Simulation summary

| Formula | Symmetry | experiment | Theory | Result |
|---|---|---|---|---|
| Pb2IClF2 | P4mm, No. 99 | - | r²SCANh | calculated direct band gap 3.61 eV; theoretical density 7.19 g/cm3; ΔE vs. competing phases 14 meV atom⁻¹ |
| Pb2TeO5 | C2/c, No. 15 | - | hybrid DFT (HSE06) | calculated direct band gap 3.65 eV |
| OH2Cl2 | Cm, No. 8 | - | rev-vdW-DF2 | calculated direct band gap 2.65 eV |
| SrBiO2I | I4mm, No. 107 | - | hybrid DFT (HSE06) | calculated direct band gap 3.30 eV |
| P3NF6 | P6_3/m, No. 176 | - | r²SCAN+D4 | calculated direct band gap 5.17 eV |
| Al2SiCN2 | P3m1, No. 156 | - | hybrid DFT (HSE06) | calculated direct band gap 4.42 eV |
| FeMoO5 | P-1 | - | r²SCAN+U | calculated direct band gap 1.15 eV |
| Sr2NHF2 | P3m1, No. 156 | - | hybrid DFT (HSE06) | calculated direct band gap 4.36 eV |
| B2O3 (diboron trioxide) | I-42d, No. 122 | - | DFT (PBE) | calculated direct band gap 5.55 eV |
| K4Cr3F12 | P4/mmm, No. 123 | - | r²SCAN+U | calculated direct band gap 1.41 eV |
| KNaPb2Se3 | Cc, No. 9 | - | hybrid DFT (HSE06) | calculated direct band gap 1.96 eV |
| SnO (tin(II) oxide) | R-3, No. 148 | SnO (P4/nmm): smallest direct gap = 2.5 eV | hybrid DFT (HSE06) | calculated direct band gap 2.52 eV |
| elpasolite K2NaScF6 | - | - | hybrid DFT (HSE06) | calculated direct band gap 9.01 eV; theoretical density 2.80 g/cm3; ΔE vs. competing phases -16 meV atom⁻¹ |
| LiBeBO3 | P-1, No. 2 | - | hybrid DFT (HSE06) | calculated direct band gap 8.30 eV |
| BaLaLuO4 | Pnma, No. 62 | - | HSEsol | calculated direct band gap 5.11 eV; theoretical density 7.45 g/cm3; ΔE vs. competing phases 39 meV atom⁻¹ |
| BaPa2O6 | P63/mcm | - | hybrid DFT (HSE06) | calculated direct band gap 5.26 eV |